DFT results

| Compound | Symmetry | System | Theory | Remark | Result |
|---|---|---|---|---|---|
| Cu | Fm-3m | Re on Cu's site at the intrinsic stacking fault on (111) | RPBE on r2SCAN geometries | not checked against measurements | segregation energy at the site closest to the fault plane (negative = bound) 0.064 eV; segregation energy at the lowest-energy site near the fault (negative = bound) -0.012 eV |
| InN (indium mononitride) | #186 | As substituting for N at an IDB*-type inversion domain boundary on (10-10), charge 0 | PBEsol on r2SCAN geometries | not checked against measurements | segregation energy at the site closest to the fault plane (negative = bound) 0.093 eV; segregation energy at the lowest-energy site near the fault (negative = bound) -0.011 eV |
| CdTe (cadmium(II) telluride) | #216 | As_Te at the ISF on the (111) plane, charge -1 | HSE06 on r2SCAN geometries | not checked against measurements | dopant segregation energy at the site closest to the fault plane, taken from the side of the polar fault with the lower dopant energy, negative values meaning segregation is favored 0.023 eV; dopant segregation energy at the most favorable site near the fault, taken from the side of the polar fault with the lower dopant energy, negative values meaning segregation is favored 0.007 eV |
| Ru (elemental ruthenium) | #194 | Li_Ru at the (0001) I1 stacking fault | r2SCAN | not checked against measurements; the reference site may not be converged | segregation energy at the site closest to the fault plane (negative = bound) -0.211 eV; segregation energy at the lowest-energy site near the fault (negative = bound) -0.214 eV |
| Al3Sc (scandium trialuminide) | #221 | magnesium on the aluminum sublattice at an SISF on (111), with a shift of 1/3[-1-12] | r2SCAN | not checked against measurements | segregation energy at the site closest to the fault plane (negative = bound) -0.009 eV; segregation energy at the lowest-energy site near the fault (negative = bound) -0.018 eV; change in fault energy per 1% of sites, estimated for a dilute random solid solution -3.8 mJ/m² |
| Ru in place of one Al atom 2.8 Å below the Al-terminated RuAl(100) surface | - | - | RPBE on rescaled rev-vdW-DF2 geometries | the same calculation in rev-vdW-DF2 missed its lab check on pure metals; magnetic, but relaxed without spin; reference state: magnetic, but relaxed without spin | ΔE_seg (this site minus the equivalent site at 5.8 Å depth) 0.04 eV |
| BN | F-43m | interstitial Na at the coherent twin boundary on (111), a rotation twin, charge +1 | r2SCAN | not checked against measurements | minimum segregation energy over sites in the planar fault, for the side of the polar fault on which the defect has the lower energy, negative if bound to the fault -1.967 eV |
| SiC | F-43m | P on C's site at the intrinsic stacking fault on (111), charge +1 | r2SCAN (VASP) | not checked against measurements; uncertain by about 0.01 eV from the potential step across the fault | dopant segregation energy at the site closest to the fault plane, taken from the side of the polar fault with the lower dopant energy, negative values meaning segregation is favored 0.151 eV; dopant segregation energy at the most favorable site near the fault, taken from the side of the polar fault with the lower dopant energy, negative values meaning segregation is favored -0.034 eV |